First-principles data

compound; case; method; remark; surface segregation energy, substitutional solute in bulk Rh to the Rh fracture surface, negative if bound [eV]
Mo segregant at the N-terminated Rh(111)/WC-type TaN(0001) coincidence interface; solute coverage 1 atom per 1.00 nm², 16:13 coincidence cell, 13.9° rotation, TaN strained 1.5% and 1.5%; DFT (r2SCAN); "not checked against measurements; an idealized interface, with no sites tried inside the TaN; the host has moments that may be an artifact; the fracture surfaces are metastable"; -0.29